DFT results

r²SCAN+U predicts that MnRh2IrO8 in Cmmm has a site moments (Mn) of 2.63 μB, a site moments (Rh) of -0.18 μB and a site moments (Ir) of -0.30 μB.